| formula | case | theory | remark | result |
|---|---|---|---|---|
| nitrogen vacancy near the Si3N4/GaN(1-100) interface | 0.5 Å into the GaN from interface 2, at a site bonded to 3 Ga + 1 Si, Fermi level at the VBM of GaN, against N2 molecules | HISS | one site in one model; not checked against measurements | formation energy of the +1 charge state 1.87 eV; formation energy of the 0 charge state 4.82 eV; formation energy of the -1 charge state 7.73 eV; formation energy of the -2 charge state 12.52 eV; formation energy of the -3 charge state 17.09 eV |
| Si monovacancy near the interface between Si2N2O and Si(001) | interface 2, 5.0 Å deep in Si, site with Si coordination number 4, μe at the VBM of Si, Si as the atomic reservoir | HISS | one site in one model; not checked against measurements | formation energy of the 0 charge state 3.82 eV |
| atomic Al adsorbed on Al/Co-terminated CoAl(110) precovered with 14.3 Al per nm² | periodic surface cell of 0.91 square nanometres | RPBE//rev-vdW-DF2 | the same calculation in rev-vdW-DF2 missed its lab check on clean surfaces | ΔEf (reference: Al(s)) -0.01 eV; shift in adsorption energy vs. the clean surface (positive if weaker) 0.33 eV |
| Hf(cyclo[CCHCHCHCH])Cp adsorbed on Si-terminated HfSi(210) (axes b < c < a) | - | rev-vdW-DF2 | this method missed its lab check | E_form (ref. Hf(s), CH4(g), H2(g)) 8.74 eV |